Calculations on a Zr₂Ag contact to 3C-SiC(100) with r²SCAN with HSE06 band edges (remark: this method failed its lab check) yield an electron barrier of 0.20 eV and a hole barrier of 2.02 eV. Calculations on largely disordered SrTi on amorphous ZrO2 with r²SCAN with HSE06 band edges (remark: a learned potential made the glass; doubtful) yield a hole barrier of 4.383 eV. With HSE06 + spin-orbit coupling, we obtain for In0.8125Ga0.1875P/InP on InP(001) an electron barrier from the first layer into the second of -0.055 eV, a hole barrier from the first layer into the second of 0.071 eV, a theoretical first layer's gap of 1.368 eV and a theoretical second layer's gap of 1.384 eV. Calculations on largely disordered LuNi on amorphous ZrO2 with 7 O/nm² between them with DFT-r2SCAN (remark: a learned potential made the glass) yield a work function of the parted electrode of 3.691 eV. Calculations on the interface between La₃W and a-SiO₂ with r²SCAN with HSE06 band edges (remark: a learned potential made the glass; doubtful) yield a hole barrier of 6.135 eV. With r²SCAN+rVV10, we obtain for tetragonal WSi₂(101) on top of orthorhombic LaYO₃(001) (remark: this method failed a lab check: work of separation) a work of separation of 1.71 J/m². Calculations on the Cd₀.₆₂₅Mg₀.₃₇₅S–Ge heterointerface, (110) orientation, at the in-plane lattice constant of Ge with HSE06 + spin-orbit coupling (remark: this method failed a lab check: barrier for electrons) yield an electron barrier from the first layer into the second of 0.165 eV. With a dielectric-dependent hybrid + spin-orbit coupling, we obtain for the PbZr₀.₅Ti₀.₅O₃–KNbO₃ heterointerface, (001) orientation, at the in-plane lattice constant of GdScO₃ a hole barrier from the first layer into the second of 0.920 eV, a theoretical first layer's gap of 3.102 eV and a theoretical second layer's gap of 2.932 eV.